According to r2SCAN+rVV10//rev-vdW-DF2, SiH$_4$* + F* → SiH$_3$* + HF* on Ru(0001) predosed to 11.8 F per nm² (surface cell area 1.02 nm²) (remark: the same calculation in rev-vdW-DF2 missed its lab check on clean surfaces' barriers; the barrier may be too high, as the path starts above the reactants' lowest state; only an estimate, as no saddle converged) has an activation barrier from the separately adsorbed reactants of 1.51 eV. According to r2SCAN+rVV10//rev-vdW-DF2, the reaction MoO2(acac)2* + H* → MoO2(acac)* + Hacac* on Mo(111) (Hacac: acetylacetone (enol), acac: acetylacetonate) (remark: the same calculation in rev-vdW-DF2 missed its lab check; probably too high; only an estimate, as no saddle converged) has an activation barrier from the separately adsorbed reactants of 1.12 eV.